DFT results

At the HSE06 hybrid DFT level, pyrite-type CdS2 in Pa-3 shows a calculated band gap of 2.22 eV.
According to r2SCAN meta-GGA, B₄MoRuY₂ in Pmn2₁ has a calculated band gap of 0.00 eV.